Simulation summary

α-quartz SiO2 [P3221], C on O's site next to S on O's site by HSE → binding energy of the complex (C_O (q = +1) + S_O (q = 0) -> (C_O-S_O) (q = +1), positive = bound) 2.58 eV, binding energy of the complex (C_O (q = 0) + S_O (q = 0) -> (C_O-S_O) (q = 0), positive = bound) 0.69 eV